With r2SCAN, we obtain for tetragonal ScHfO in P4/nmm, No. 129 a ρ_ph(300 K) in the ab plane of 82.14 μΩ·cm, an e-ph resistivity at 300 K (I ∥ c) of 80.50 μΩ·cm, an electron-phonon coupling constant λ of 1.025 and an electron mean free path λ (300 K) of 2.148 nm.

With r2SCAN, we obtain for rhombohedral Ga5P4As in R3m, No. 160 (remark: without LO-TO splitting) a top zone-centre optical mode of 386 1/cm.

Calculations on cubic Cu6MgAl in Fm-3m, No. 225 with HSE06 yield a ΔE_f of -0.1 eV/atom.

With r2SCAN, we obtain for Al3NP2 in P3m1 (-3% biaxial strain in the (0001) plane) an average volume per atom of 16 Å^3/atom.

Calculations on Mg3ZnO4 in Cmmm (+2% biaxial strain in the (001) plane) with r2SCAN yield a mean κ_lat (T = 300 K) of 14.83 W m-1 K-1 and an average κ_L at 300 K (isotopically pure) of 15.29 W m-1 K-1.

With HISS, we obtain for V3C2N in Immm (+0.5% biaxial strain in the (001) plane) a theoretical VBM–CBM gap of 0.0 eV.

Calculations on ZrPtGa in P63/mmc (+0.75% uniaxial strain along [11-20]) with LDA yield an average volume per atom of 16 Å^3/atom.

Calculations on cubic Rh2CuGe in Fm-3m, No. 225 with mBEEF yield an average volume per atom of 13 Å^3/atom.

With optB88-vdW, we obtain for monoclinic ScNbS4 in P2/c, No. 13 a reciprocal of the direction-averaged inverse hole effective mass of 0.289 m_0.

Calculations on Cu4Zn2Sn2Se7S in P1 with r2SCAN yield an average volume per atom of 23 Å^3/atom.

With r2SCAN, we obtain for RhSn2 in Fm-3m a mean density of states in a window of roughly ±0.2 eV centred on E_F of 0.362 states/eV per atom, an average Fermi velocity of 8.924 10⁵ m/s, a Drude plasma energy ħω_p averaged over directions of 6.176 eV and a directionally averaged resistivity–mean free path product of 12.23 10⁻¹⁶ Ω m².

Calculations on orthorhombic Cr2FeAl in Pmmm, No. 47 (+2.4% equibiaxial strain in (001)) with PET-OMat-S (machine-learned potential) yield an average volume per atom of 12 Å^3/atom.